r2SCAN+rVV10//rev-vdW-DF2 predicts that the reaction Ru(CO)4* + O* → Ru(CO)3* + CO2* on Ru(0001) precovered with 10.1 O per nm² (1.59 nm² cell) (remark: the same calculation in rev-vdW-DF2 missed its lab check on clean surfaces' barriers; a ligand is bound by another atom than usual; the barrier may be too high, as the path starts above the reactants' lowest state; the barrier may be too low, as DFT didn't follow the whole path; DFT didn't follow the whole path) has a reaction barrier referenced to the separately adsorbed reactants of 2.29 eV.